Calculated properties

| Compound | System | Functional | ⁶⁹Ga quadrupolar coupling constant CQ [MHz] | Voronoi spin population of the atom [electrons] |
|---|---|---|---|---|
| β-gallia | magnesium at the gallium position adjacent to a hydrogen interstitial, charge +1, spin 1/2, on the Ga site with 6 O at a mean 2.00 Å, about C1 symmetry, nucleus: Ga with 6 O at 1.93 to 2.11 Å, 2.11 Å from the atom with the most spin | r2SCAN on HSE06 geometries | 18.5 | -0.006 |